{"compound": "D019 trinickel aluminide(101̄0) surface", "system": "film thickness 8.7 Å", "method": "LDA", "net moment [μB per atom]": 0.08}
{"compound": "CoS2O6F2", "space_group": "P-3", "system": "sheet, 2 layers", "method": "r2SCAN+rVV10", "net moment [μB per atom]": 0.27}